Simulation summary

chalcopyrite copper aluminum disulfide [I-42d] by HSE06 => computed band gap 2.82 eV; vs lab value: band gap 3.49 eV (chalcopyrite, 300 K, direct, electroreflectance)